{"formula": "amorphous indium-zinc oxide (2:1 In:Zn)", "case": "In atom (bonded to 6 O; 2.85 Å from the defect) at interstitial H (charge +1; as a hydroxyl; nearest metals Zn at 2.4 Å, In at 2.6 Å, Zn at 2.8 Å, In at 2.9 Å and In at 2.9 Å)", "xc": "r2SCAN", "remark": "such values missed their lab check, which had only other elements; a learned potential made the glass", "¹¹⁵In NMR quadrupolar coupling parameter C_Q [MHz]": -276, "quadrupolar asymmetry": 0.23}
{"formula": "amorphous indium-gallium oxide (2:1 In:Ga)", "case": "In atom (bonded to 6 O; 3.56 Å from the defect) at an O vacancy holding two H (charge 0; as two H on metals; the missing O was bonded to 2 In and 2 Ga; nearest metals In at 1.9 Å, Ga at 2.1 Å, In at 2.1 Å, Ga at 2.9 Å and Ga at 3.4 Å)", "xc": "LAK on r2SCAN geometries", "remark": "such values missed their lab check, which had only other elements; a learned potential made the glass; includes a lasting rearrangement of the glass", "¹¹⁵In NMR quadrupolar coupling parameter C_Q [MHz]": -209}